Simulation summary

Crystal & Space group & Method & Result \\
\hline
Re4Os2PdC & P-6m2 & r2SCAN & crystallographic density Dx 19.35 g/cc; energy above the lowest-energy combination of other phases 76 meV/atom; crystal binding energy relative to isolated atoms 7.27 eV per atom; D(EF) 0.71 per eV per atom \\
TiNb₂Re & F4̄3m & r2SCAN & crystallographic density Dx 10.60 g/cc; crystal binding energy relative to isolated atoms 6.46 eV per atom; D(EF) 1.11 per eV per atom \\
SrBe₂N₂ & I4/mcm & r2SCAN & crystallographic density Dx 3.74 g/cc; energy above the lowest-energy combination of other phases -122 meV/atom; crystal binding energy relative to isolated atoms 5.02 eV per atom \\
Ni3In2Ga & P6/mmm & r2SCAN & crystallographic density Dx 8.18 g/cc; energy above the lowest-energy combination of other phases 46 meV/atom; crystal binding energy relative to isolated atoms 3.84 eV per atom; D(EF) 0.37 per eV per atom \\
NaSc(SeO₃)₂ & Pnma & r2SCAN & crystallographic density Dx 3.73 g/cc; energy above the lowest-energy combination of other phases -34 meV/atom; crystal binding energy relative to isolated atoms 4.58 eV per atom \\
YRh₃Si₂ & Cccm & r²SCAN+rVV10 & crystallographic density Dx 8.05 g/cc; energy above the lowest-energy combination of other phases 17 meV/atom; crystal binding energy relative to isolated atoms 6.35 eV per atom; D(EF) 0.21 per eV per atom \\
SnClF & Pna2₁ & r²SCAN+rVV10 & crystallographic density Dx 4.55 g/cc; crystal binding energy relative to isolated atoms 3.73 eV per atom \\
Li₃Ta₂VO₉ & P3c1 & r2SCAN & crystallographic density Dx 6.32 g/cc; energy above the lowest-energy combination of other phases 44 meV/atom; crystal binding energy relative to isolated atoms 6.16 eV per atom \\
BaMgSb2 & I4/mmm & r²SCAN+rVV10 & crystallographic density Dx 5.25 g/cc; crystal binding energy relative to isolated atoms 3.34 eV per atom; D(EF) 0.161 per eV per atom \\
LiTc3Pd2 & P-6m2 & r2SCAN & crystallographic density Dx 10.02 g/cc; energy above the lowest-energy combination of other phases 109 meV/atom; crystal binding energy relative to isolated atoms 4.85 eV per atom; D(EF) 0.85 per eV per atom \\
Hf₂SiO₆ & Imm2 & r2SCAN & crystallographic density Dx 8.00 g/cc; energy above the lowest-energy combination of other phases 284 meV/atom; crystal binding energy relative to isolated atoms 7.11 eV per atom \\
Ir3Be2Si & P-3m1 & r2SCAN & crystallographic density Dx 15.01 g/cc; energy above the lowest-energy combination of other phases -26 meV/atom; crystal binding energy relative to isolated atoms 6.36 eV per atom; D(EF) 0.14 per eV per atom \\